Simulation summary

When CuPd(110) on a WO3(001) substrate is calculated with r²SCAN+rVV10, the equilibrium interfacial distance d0 is 1.69 angstrom.
We ran r²SCAN+rVV10 on Ta(110) on a BAs(110) substrate and found that its equilibrium interfacial distance d0 is 1.47 angstrom.
We ran r²SCAN+rVV10 on Ru(0001) on a Nb2O5(100) substrate and found that its equilibrium interfacial distance d0 is 1.53 angstrom.
We ran r²SCAN+rVV10 on Sn(100) on In2O3(11−20) (corundum structure) and found that its equilibrium interfacial distance d0 is 1.77 angstrom.
We ran r²SCAN+rVV10 on Rh(111) on a PbWO4(101) substrate and found that its equilibrium interfacial distance d0 is 2.18 angstrom.
When Sr(111) on a MoO2(100) substrate is calculated with r²SCAN+rVV10, the equilibrium interfacial distance d0 is 1.50 angstrom.
We ran r²SCAN+rVV10 on TiAl(101) on a SnO2(100) substrate (remark: the interface didn't stay intact) and found that its equilibrium interfacial distance d0 is 1.07 angstrom.
When Pt(001) on a Si2N2O(010) substrate is calculated with r²SCAN+rVV10, the equilibrium interfacial distance d0 is 1.60 angstrom.
When W(110) on a KBr(001) substrate is calculated with r²SCAN+rVV10, the equilibrium interfacial distance d0 is 2.67 angstrom.
We ran r²SCAN+rVV10 on Cu(001) on a β-gallia-type Ga2O3(100) substrate and found that its equilibrium interfacial distance d0 is 2.23 angstrom.
We ran r²SCAN+rVV10 on TiAl(101) on WSi2(110) (molybdenum disilicide structure) and found that its equilibrium interfacial distance d0 is 2.15 angstrom.
When Pt(001) on a Ta2C(0001) substrate is calculated with r²SCAN+rVV10, the equilibrium interfacial distance d0 is 2.09 angstrom.